Computed values

CGe₃Si₈ (P3m1); PET-OMAD-S (machine-learned potential); C44 44.00 GPa; Poisson's ratio (Hill) 0.272; empirically predicted hardness HV 7.286 GPa; vL (polycrystal) 6.795 km/s; polycrystalline transverse sound velocity 3.805 km/s; θD^el 473.6 K